Calculated properties

r2SCAN meta-GGA predicts that In₅Ge (space group Cmmm) has a formation enthalpy of 0.10 eV/atom. r2SCAN meta-GGA predicts that Pd₃Cu₂Au₃ (space group Immm) has a formation enthalpy of -0.14 eV/atom. r2SCAN meta-GGA predicts that Ni₄Pt₅Ag (space group P4/mmm) has a formation enthalpy of -0.11 eV/atom. r2SCAN meta-GGA predicts that La₁₂MgAl₃ (space group P4/mmm) has a formation enthalpy of -0.17 eV/atom.